We ran r2SCAN+rVV10 on InNiO6Sb (P312, trigonal) and found that its volume is 11.0 Å³ per atom.

When 1T-MnO2 (P-3m1) is calculated with r2SCAN+U, the density is 4.33 g/cm³ and the energy above competing phases is 53 meV/atom. Experimentally, MnO2 (phase not stated) has a density of 5.08 g/cm³.

We ran VASP (PBEsol, Makov-Payne) on Al38Ga6In4N48 doped with tin and strained to −1% and found that its (+/−) depth is 0.00407 eV and its correlation energy U is 0.0819 eV.

When HfO2 defect structure 385857 (monoclinic, atoms added: 1 Ti + 2 H, atoms removed: 1 Hf) is calculated with our DFT code (PBEsol), the energy from the start is -1.52 eV.

We ran B3LYP-D3(BJ) saddle energies with OrbMol vibrations in transition-state theory on SnEt2(NMe2)2, 200 °C and found that its log10 of the selectivity for oxide is 6.91.

We ran DFT-PBE on O6Sr2TaTl (R3, rhombohedral) and found that its density is 7.50 g/cm³, its energy above competing phases is 17 meV/atom and its cohesive energy is 5.61 eV/atom.

When the (1 0 0) surface plane of MoP2Ru2Ti (P21/m, monoclinic) is calculated with PET-MAD, the adsorption energy of whole N2 by a learned potential, which relaxed the structures is -1.23 eV.

We ran r2SCAN+rVV10 on tetragonal Br5CsPb2 (I4/mcm, tetragonal) and found that its volume is 33.5 Å³ per atom.

We ran DFT-r2SCAN on PbPtS2 (P4212, tetragonal) and found that its density is 8.68 g/cm³, its cohesive energy is 4.10 eV/atom and its states at Fermi level is 0.027 per eV per atom.

When F11K3Pb2 (I4/m, tetragonal) is calculated with DFT-r2SCAN, the volume is 18.5 Å³ per atom.

When rubidium hexafluoroplatinate(IV) (P-3m1, trigonal) is calculated with DD-r2SCANH with spin-orbit coupling, the computed band gap is 7.88 eV.

We ran DFT-r2SCAN on PbAl(OH)2F3 (P-1) and found that its electronic permittivity by r2SCAN is 2.86.

When cubic BZO (Pm-3m, cubic) is calculated with r2SCAN+rVV10, the net moment is 0.00 μB per atom.

We ran our DFT code (PBE-D3) on SiHMe2(NMe2), 120 °C and found that its reaction energy on oxide is -0.65 eV, its log10 of the selectivity for oxide is 9.08, its log10 of the exposure that coats the hole, in Pa·s is 3.30 and its log10 of the slower surface's coated share is -8.59.

When C in Al22Ga22B4N48 is calculated with VASP (PBEsol, Makov-Payne), the (+/−) depth is 0.266 eV and the correlation energy U is 0.408 eV.

When F7K3Ti (R-3m, rhombohedral) is calculated with DFT-r2SCAN, the energy of formation is -3.38 eV per atom.

When GaNTi2 (P63/mmc, hexagonal) is calculated with DFT-r2SCAN, the net moment is 0.00 μB per atom.

When calcium chloride hydroxide (P63mc, hexagonal) is calculated with r2SCAN+rVV10, the energy of formation is -2.40 eV per atom.

We ran DFT-r2SCAN on Sc3Si2 (P4/mbm, tetragonal) and found that its volume is 19.4 Å³ per atom.

We ran our DFT code (r2SCAN) on MoS2 with a WS2 content of 50% and tantalum doping of 10^20.61 cm⁻³, for a growth temperature of 1100 °C and an anion share of 0.8 and found that its log10 of the holes per cm³ is 20.61 and its supersaturation is -0.180 eV.

When the (0001) surface plane of Cl6Li2Ti (P-31m, trigonal) is calculated with r2SCAN+rVV10, the ionization potential is 8.30 eV.

When MoS4Ta (Pmma, orthorhombic) is calculated with DFT-r2SCAN, the net moment is 0.00 μB per atom.

When Bi2O6Sr (P-31m, trigonal) is calculated with r2SCAN, with faces that PET-OMat relaxed and DFT didn't, the formation energy of a 5 nm particle, from slabs that a learned potential alone relaxed is -1.409 eV per atom.

When Cu4InMg (F-43m, cubic) is calculated with DFT-r2SCAN, the net moment is 0.00 μB per atom.

We ran our DFT code (PBEsol) on Si: the Si(001) surface with 2 Br and 1 H added, and 2 Si removed, structure c214f3 and found that its energy from the start is -2.85 eV.

When LiNaS (P4/nmm, tetragonal) is calculated with r2SCAN+U ΔSCF, scaled to measurement, the energy of Eu²⁺'s lowest 4f-5d absorption is 2.60 eV and the energy of Eu²⁺'s 5d-4f emission is 2.37 eV.

We ran an optimally tuned hybrid (PBE-based) on Ba2CaO6 (C2/c, monoclinic) and found that its tuned share of exact exchange at short range is 36.8 % and its spread of the Wannier function that it's tuned on is 1.86 Å².

When the (0 0 1) surface plane of As5Cu4Np2 (I4/mmm, tetragonal) is calculated with RPBE, the adsorption energy of H by RPBE is -0.44 eV, the adsorption energy of CO by RPBE is -0.67 eV and the adsorption energy of H less that of CO by RPBE is 0.22 eV.

We ran DFT-r2SCAN on the (21-30) surface plane of Ba2NiSi3 (P-62m, hexagonal) (spin-unpolarized) (remark: perhaps lowered by a distortion) and found that its surface energy is 0.79 J/m².

When Ba2Ge2O7Zn (P-421m, tetragonal) is calculated with DFT-r2SCAN, the density is 5.09 g/cm³, the energy above competing phases is -22 meV/atom and the cohesive energy is 5.15 eV/atom.

When Ca2N2Zn (I4/mmm, tetragonal) is calculated with r2SCAN+rVV10, the net moment is 0.00 μB per atom.

When cubic K2O3Sn2 is calculated with DFT-r2SCAN, the density is 4.13 g/cm³ and the cohesive energy is 3.98 eV/atom. In the lab, K2O3Sn2 (rhombohedral, R-3m) shows a density of 3.98 g/cm³.